HfTaN<sub>3</sub> [No. 62] / HSE / average volume per atom 10.5 Å³/atom
Bi<sub>4</sub>RhGe<sub>5</sub>O<sub>18</sub> [No. 1] / r²SCAN / bulk modulus K 55 GPa
Co2TaAl [Fm-3m] / r²SCAN / crystal density 10.45 g/cm³ / energy relative to the most stable decomposition products -103 meV per atom / cohesive energy 5.73 eV per atom / total DOS at the Fermi energy 0.19 per eV per atom
NbCuSi2 [P4/nmm], (001) surface / r²SCAN / surface energy σ 2.16 J m⁻²
Fe5GeB2 [I4/mcm] / r²SCAN / calculated E<sub>gap</sub> 0.00 eV
LaNi2Al5 [Immm] / r²SCAN / calculated E<sub>gap</sub> 0.00 eV
La₃AgSnS₇ [P6₃, No. 173], start: r²SCAN / G₀W₀@r2SCAN / minimum over k of E<sub>c</sub>(k) − E<sub>v</sub>(k) in r2SCAN-based G0W0 3.47 eV / minimum direct gap minus fundamental gap from G0W0 on top of r2SCAN 0.19 eV
Ba<sub>16</sub>MnHf<sub>7</sub>O<sub>32</sub> [No. 123] / PBE0 / heat of formation -3.14 eV per atom
Cd<sub>2</sub>In<sub>2</sub>S<sub>5</sub> [No. 160], start: r²SCAN / GW (G₀W₀@r2SCAN) / calculated E<sub>gap</sub> 1.44 eV
AgCuZnGeTe<sub>4</sub> [No. 82] / r2SCAN+rVV10 / shear modulus 20 GPa / modulus of elasticity 54 GPa
HfTi<sub>12</sub>Sn<sub>3</sub>O<sub>32</sub> [No. 5], (011)-oriented surface / r²SCAN / surface energy σ 1.19 J m⁻²
ScSi3 [Cmcm] / r²SCAN / heat of formation -0.32 eV per atom
alpha-GaN, neutral V<sub>N</sub> defect / r2SCAN with the RPA's correction / N vacancy formation energy with RPA correction 4.10 eV
ScNiGa<sub>5</sub> [No. 123] / r2SCAN+rVV10 / crystal density 6.80 g/cm³ / energy relative to the most stable decomposition products -4 meV per atom / cohesive energy 3.94 eV per atom / total DOS at the Fermi energy 0.34 per eV per atom
Cd2Zn2TeSe3 [C2] / DD-RSH-CAM with spin-orbit coupling / calculated E<sub>gap</sub> 2.03 eV
CsSb<sub>2</sub>S<sub>4</sub> [No. 2], (10-2)-oriented surface / r2SCAN+rVV10 / surface energy σ 0.33 J m⁻²
CaPtSb [No. 216] / r2SCAN+rVV10 / bulk modulus K 85 GPa
La3TaReO10 [Cm] / r²SCAN / crystal density 7.46 g/cm³ / energy relative to the most stable decomposition products 63 meV per atom / cohesive energy 6.84 eV per atom
Ca<sub>2</sub>SnO<sub>4</sub> [No. 55], Co<sub>Sn</sub> defect / the study of a defect (r2SCAN, against HSE06's band edges) / E<sub>f</sub>(defect) at E<sub>F</sub> = (E<sub>V</sub> + E<sub>C</sub>)/2 for the most favorable chemical potentials 1.16 eV
LiNb<sub>7</sub>O<sub>12</sub> [No. 14] / HSE / calculated direct band gap 0.71 eV
Ag2SiSe2S [Cmc21] / r2SCAN+rVV10 / bulk modulus K 54 GPa
HgZn<sub>15</sub>Si<sub>8</sub>O<sub>40</sub> [No. 1], (11-1)-oriented surface / r²SCAN (remark: may be polar) / surface energy σ 0.98 J m⁻²
SrCoGe<sub>2</sub>O<sub>6</sub> [No. 15] / r2SCAN+U / average volume per atom 12.6 Å³/atom
NiAs-type VP, He<sub>i</sub> defect / r²SCAN / E<sub>b</sub> of one added He atom -3.74 eV / volume occupied by a single inserted He atom 11.9 Å^3 / change in total magnetization of the cell upon insertion of one He atom 0.13 μB
monoclinic LaVO<sub>4</sub> / r2SCAN+rVV10 / crystal density 5.11 g/cm³ / energy relative to the most stable decomposition products -167 meV per atom / cohesive energy 6.73 eV per atom
La8Ti8Sb7PO48 [P312], (11-20) surface / r²SCAN / surface energy σ 1.98 J m⁻²
Ti3AsNH [Cmcm] / r²SCAN / heat of formation -1.22 eV per atom
Fe3Co4Si [P4/mmm] / r²SCAN / heat of formation -0.30 eV per atom
Ta<sub>5</sub>N<sub>6</sub> [No. 193], single rhodium impurity atom / r²SCAN / E<sub>sol</sub>(Rh) 1.14 eV / solution enthalpy ΔH<sub>sol</sub> of Rh at the solid solubility limit 1.44 eV / Rh-induced volume change per dopant atom 1.9 Å^3
double perovskite Ba₂MnWO₆ [No. 225], neutral v_W / r2SCANh / change in total cell magnetization due to one vacancy 0.00 μB
ThTe<sub>2</sub>Br<sub>2</sub> [No. 12] / HSE06+D3 / heat of formation -1.38 eV per atom
KNa<sub>2</sub>GdI<sub>6</sub> [No. 146] / HSE / calculated direct band gap 4.21 eV / bandgap calculated with spin–orbit coupling (SOC) 3.75 eV